DFT results

We ran transition-state theory on optB88-vdW//r²SCAN+rVV10 on the reaction O-H* + Hf(NMe2)4 → O-Hf(NMe2)3* + HNMe2 (Hf(NMe2)4 = tetrakis(dimethylamido)hafnium) at a full inhibitor layer of butylphosphonic acid (bound by BuPO3H2 + OH* → PC4H10O3* + H2O; 0.7 per nm²) on methylated amorphous SiO2 (a model of SiOCH), with 2.8 Si-CH3 and 1.4 OH per nm² (1.45 nm² cell, gas at 10 Pa) (remark: not checked against measurements; from a constrained structure, not a true saddle; one patch of a glass that a learned potential made; the slab may have a lower form; the top may be a constrained point on the way into the layer; with estimated vibrations) and found that its log10 of the rate constant of the reaction from the adsorbed state in s⁻¹ (250 °C) is 5.3.
When AlMe3 adsorbed on bare tetragonal W2N(001), of the β-Mo2N type (coverage 0.68 per nm², intact) is calculated with rev-vdW-DF2 (remark: the surface is metastable, as it has a lower form), the shortest bond from adsorbate Al to surface W is 2.58 Å.
We ran ωB97M-V/SMD//B3LYP-D4 with no outer waters and a literature proton hydration energy on the ionization equilibrium [Co(C2H4NO2)(H2O)4]⁺ ⇌ H⁺ + [Co(C2H4NO2)(OH)(H2O)3] in aqueous media (ligand, in any protonation state: glycinate) (remark: this method missed its lab check; the method's mean absolute error on like measurements is 4.1 log units) and found that its pKa at 25 °C is 10.2 and its standard Gibbs energy of reaction at 25 °C is 58.3 kJ/mol.
We ran HSE06-D3(BJ)//r²SCAN+rVV10 on the reaction Al* + 3 F* → Al vacancy + AlF3(g) at a top Al atom (originally bonded to 5 F) on α-AlF3(11-20) (1.39 nm² cell) (remark: not checked against measurements) and found that its desorption energy of the etch product is 3.91 eV.